r2SCAN predicts that the Σ33(441)[1-10] symmetric tilt GB in fcc Ir (remark: not checked against measurements; the cut leaves faces that lie above the crystal's plain ones) has a work of separation per unit area of 5.07 J/m2.